Al2GaP2As [P3m1], (11-20) surface, 5.9 Å film by r²SCAN => calculated band gap E$_g$ 0.70 eV
δ′-Ti$_2$N, (110) facet, 4.4 Å slab by GGA-PBE => workfunction 3.25 eV
alpha-cristobalite-like CO$_2$, (001) facet, 4.2 Å slab by r²SCAN => conduction band minimum below the vacuum level 3.69 eV
ordered Cs$_{0.5}$Li$_{1.5}$S [P$\bar{3}$m1], As-for-S substitution (AsS), 1 in every 12 substituted by GGA-PBE => calculated largest gap near E$_F$ 1.715 eV, calculated highest occupied to lowest unoccupied eigenvalue gap 0.000 eV